Within r2SCAN+rVV10, a freestanding (010)-oriented HfO₂ thin film 6 cation layers thick, cut from the ferroelectric orthorhombic Pca2_1 phase (polar axis along c, clean surfaces) (remark: not checked against measurements) is found to have a surface energy (mean of both faces) of 2.33 J/m2, an energy relative to the bulk monoclinic (P21/c) phase of 682.7 meV per cation, an energy of the crystal that it was cut from relative to the bulk monoclinic (P21/c) phase of 44.8 meV per cation and a magnitude of the difference between its faces' vacuum levels of 0.00 eV.
Within r2SCAN on r2SCAN+rVV10 geometries, a freestanding (111)-oriented ZrO₂ thin film 5 cation layers thick, cut from the ferroelectric orthorhombic Pca2_1 phase (slab at -3% equibiaxial strain, polar axis along [001], coverage of 1 OH⁻ (positive face) and 1 H⁺ (negative face) per 43 Å²) (remark: not checked against measurements) is found to have a surface energy (mean of both faces, relative to the equally strained crystal and free H2O at 0 K) of 0.77 J/m2, an energy relative to the bulk monoclinic (P21/c) phase without strain and free H2O at 0 K of 347.9 meV per cation and an energy of the equally strained crystal that it was cut from relative to the bulk monoclinic (P21/c) phase without strain of 140.7 meV per cation.